Simulation summary

beta-silicon nitride, P–H defect pair (P_{Si}–H_{i}), charge -1, spin 1/2, about C1 symmetry, nucleus: N with 2 Si at 1.65 to 1.66 Å, 2.51 Å from the atom with the most spin by DD-PBE0 on HSE06 geometries (remark: this charge is never the stable one) → isotropic ¹⁴N hyperfine coupling a 29.6 MHz, axial ¹⁴N hyperfine coupling b (A∥ = a + 2b) 4.36 MHz, quadrupole coupling eQVzz/h of ¹⁴N -1.24 MHz, net spin on the atom (in its Voronoi cell) 0.096 electrons